Simulation summary

ScCoIr₂B₂ (space group Cccm, #66)
functional: HSE06
formation energy: -0.64 eV per atom

Ru₃Mo₃Al₂ (space group R32, #155)
functional: r2SCAN
formation energy: -0.21 eV per atom